Calculated properties

NdCr₄C in Cmmm, orthorhombic was studied in DFT-PBE, where its lattice constant a equals 5.097 Å, its lattice constant b equals 9.336 Å and its lattice constant c equals 6.897 Å.
Within DFT-PBEsol, In6P3AsSb2 in Pm is found to have a density of 5.301 g/cm³, a mean distance to the nearest neighbour of 2.602 Å, a lattice constant a of 7.504 Å, a lattice constant b of 4.329 Å, a lattice constant c of 10.61 Å and a β of the conventional cell of 90.11 °.
Within DFT-PBEsol, CoNiSi in F-43m, cubic is found to have a net moment of 0.4 μB/atom.
Within DFT-r2SCAN, Ga2AlSbAs2 in Cm (+2% biaxial strain in the (001) plane) is found to have a hole mass (harmonic mean over directions) of 0.144 m_e, an energy relative to the unstrained cell of 7.420 meV/atom and a mean in-plane stress, positive in tension of 2.400 GPa.
SrSe2 in I4/mmm was studied in WC, where its volume equals 28 Å³/atom.
Within DFT-PBEsol, a 2D form of GeBiSbSe₄ (biaxially strained in plane by +2.4%) is found to have an energy relative to the unstrained cell of 7.993 meV/atom and a mean in-plane stress, positive in tension of 2.657 N/m.
Within r2SCAN+SOC, a sheet of MgSiSe3 is found to have a density of states within about 0.2 eV of the Fermi level of 0.318 states/eV per atom.
TiZr2TaSi4 in Pmm2 was studied in PET-OMat-S (machine-learned potential), where its lowest optical phonon at the zone centre (negative if imaginary) equals -63.65 cm⁻¹.
Ga4Te2SeS in P3m1 was studied in PET-OMAD-S+D3(BJ) (machine-learned potential), where its lowest optical phonon at the zone centre (negative if imaginary) equals 26.20 cm⁻¹.
Within DFT (LDA), VTiGe₂ in P-6m2, hexagonal is found to have an energy of formation of -0.4 eV/atom.
ZrSnSe₄ in P-3m1, trigonal (+2.4% (0001) biaxial strain, out-of-plane dimension fixed) was studied in PBE+D3(BJ) (remark: doubtful: the gap is so narrow that the bands may be inverted), where its hole mass (harmonic mean over directions) equals 0.456 m_e.
A sheet of InCl3 (on the lattice of InBr3) was studied in BLYP, where its ionization energy equals 7.8 eV.
Within DFT-r2SCAN, WMoS₂Te₂ in P-6m2, hexagonal (remark: doubtful: the gap is so narrow that the bands may be crossed or inverted) is found to have a calculated band gap of 0.1 eV.
Within revTPSS, ZrNbO4 in P-4m2 (+1.5% biaxial strain in the (001) plane, other dimensions held) (remark: doubtful: the average over energy may be far from the value at the Fermi level itself, and can even change the other way) is found to have a density of states within about 0.2 eV of the Fermi level of 0.635 states/eV per atom.
SrCaHfTiO₆ in F-43m, cubic (in the SrCaHfZrO₆ lattice) was studied in DFT-r2SCAN, where its mean electron mass equals 0.76 m_e.
Ca2ZrVO6 in P4/mmm was studied in DFT-PBEsol (remark: doubtful), where its density of states at the Fermi level equals 0.300 states/eV per atom and its largest spin moment on one atom equals 0.494 μB.
Within RPBE, ZrSn₃S₈ in R-3m, rhombohedral is found to have a hole mass (harmonic mean over directions) of 1.120 m_e.
Within HSE06@PBE, CdHfO3 in R3c (on the lattice of ZnHfO3) is found to have a calculated band gap of 4.6 eV.
Within DFT (LDA), TiTaRu₂ in Fm-3m, cubic (remark: doubtful) is found to have a density of states within about 0.2 eV of the Fermi level of 0.812 states/eV per atom.
ordered AlP₀.₅As₀.₅ in Cm, monoclinic was studied in DFT-PBE, where its hole mass (harmonic mean over directions) equals 0.291 m_e.
Ge₅Si in P3m1, trigonal (+2.25% (11-20) biaxial strain) was studied in Tersoff (force field), where its energy relative to the unstrained cell equals 12.09 meV/atom and its mean in-plane stress, positive in tension equals 3.733 GPa.
Ni2Ge in P63/mmc (on the lattice of Pd2Ge) was studied in DFT (LDA), where its density of states within about 0.2 eV of the Fermi level equals 0.943 states/eV per atom and its largest spin moment on one atom equals 0.000 μB.
Within PET-OMat-S (machine-learned potential), TaVFe₂ in P4/mmm, tetragonal is found to have a shear modulus (Hill average) of 74.82 GPa, a Young's modulus (Hill average) of 200.8 GPa, an elastic constant C11 of 361.4 GPa, an elastic constant C12 of 101.1 GPa, an elastic constant C13 of 167.7 GPa and an elastic constant C33 of 306.9 GPa.
Within DFT-HSE06, NaBiZr₂O₆ in P4/mmm, tetragonal is found to have a calculated band gap of 3.2 eV.